Computed values

crystal	space group	case	method	remark	result
VCr	Fd-3m	-	r2SCAN	-	calculated band gap 0.00 eV
BiTaO4	P-1	Ce substituting for Ta (site 1 of 2), 1 in 4	r2SCAN	-	net spin moment of the cell 1 μB; largest spin moment on one atom 0.204 μB
MgHgS2	Pna2_1	(100) face, 7.1 Å film	vdW-DF2	-	electron affinity 4.18 eV
LaPd7	Fm-3m	Y_La defect, 1 in 4	PET-OMat-S (machine-learned potential)	-	substitution energy -0.16 eV
Sr2Pd6BSi	C2/m	O_i^{0} defect, 30-atom cell	BEEF-vdW	-	density of states within about 0.4 eV of the Fermi level 0.376 states/eV per atom
Ti5GeSb2	I4/mcm	(101) surface, 4.6 Å film	HSE06	-	calculated band gap 0.00 eV
Zn2SSe	Pmm2	Zn_S^{0} defect (site 1 of 3), 24-atom cell	PBEsol	doubtful	net spin moment of the cell 0.120 μB; largest spin moment on one atom 0.015 μB
WPd9Zn2	P4/mmm	Au substituting for Pd (site 3 of 4), 5.56% Au	HSE06	-	density of states within about 0.4 eV of the Fermi level 0.345 states/eV per atom
TiNi3Zn2	P4/mmm	(101) surface, 10.5 Å film	r2SCAN	-	surface energy 2.14 J/m²
Cu4Sn	P4/nbm	-	r2SCAN	-	formation energy 0.15 eV per atom
Al3Ga5As7Sb	Pm	-	MACE-MPA-0+D3(BJ) (machine-learned potential)	-	bulk modulus 74 GPa
Sc2PtPd	Fm-3m	-	PBEsol	-	volume 17.3 Å³ per atom
Na3PuO4	Fmmm	-	TASK	-	largest spin moment on one atom 3.647 μB
In5Al2P7	P1	Zn_In defect (site 2 of 5), 1 in 10	PBEsol	-	substitution energy 0.62 eV
BaBrI	P-62m	-	r2SCAN	-	bulk modulus 28 GPa
VTeSe4	P-1	2D form, 1 layer	HSE06+D3(BJ)	doubtful: this k-mesh is coarse for a metal	ionization energy 5.26 eV
Pb2Sn2S2TeSe	C2/m	-	r2SCAN	doubtful: the cells may differ in a second way, such as a distortion that only some of them made, so their differences needn't come from the stated change	volume 28.7 Å³ per atom
YPdZn	P-62m	-	WC	doubtful: it includes the strain energy of another functional's geometry	formation energy -0.75 eV per atom
Ga4Al4Se7S	P3m1	Va_Ga^{0} defect (site 4 of 4), 48-atom cell, from the pure elements	LDA	doubtful: it includes the strain energy of another functional's geometry	formation energy 1.83 eV
Cd4ZnS4Se	R3m	(11-20) face, 4.1 Å film	HSE06	-	mean distance to the nearest neighbour 2.414 Å; distance between the film's outermost nuclei 2.406 Å; shortest distance between two atoms 2.273 Å
InGa5AlP7	Imm2	neutral Ga vacancy (site 3 of 5), 28-atom cell, from the pure elements	PET-OMAD-S (machine-learned potential)	-	formation energy 4.10 eV
Zr2AgZn6	P6/mmm	-	r2SCAN	-	lattice constant a 7.569 Å; lattice constant c 2.996 Å; density 7.624 g/cm³; mean distance to the nearest neighbour 2.642 Å; shortest distance between two atoms 2.496 Å
TlCuS	P4/nmm	2D form, 1 layer	GW (G0W0@PBEsol)	-	calculated smallest direct gap 1.383 eV
TiNiSnS3	P2_1/m	2D form, 3 layers	HSE06	doubtful	work function 4.01 eV
Nb5TiC6	C2/m	(010) surface, 4.7 Å film	r2SCAN	-	work function 3.95 eV
Sc2BiO	P4/nmm	(100) face, 10.5 Å film	PBEsol	-	surface energy 1.06 J/m²
Sr2MnWO6	P2_1/c	Va_O^{0} defect (site 1 of 3), 40-atom cell	GAM	not the ground state	net spin moment of the cell 18 μB; largest spin moment on one atom 4.456 μB
MgZrGa2	P4/mmm	N_i^{0} defect, 32-atom cell	r2SCAN	-	density of states within about 0.4 eV of the Fermi level 0.320 states/eV per atom
Ru2PtAl3	Cmmm	N_i^{0} defect, 24-atom cell	PBEsol	-	density of states within about 0.4 eV of the Fermi level 0.167 states/eV per atom
AgCrTiS4	P2	Va_S^{0} defect (next to 2 Ag, 1 Cr and 2 Ti), 28-atom cell, from the pure elements	r2SCAN	-	formation energy 2.21 eV
CaTaGe	P4/nmm	Va_Ta^{0} defect, 24-atom cell	HSE12s	-	density of states within about 0.4 eV of the Fermi level 0.542 states/eV per atom
RuRh2Pt6	C2/m	-	PET-OMAD-S (machine-learned potential)	-	bulk modulus 270 GPa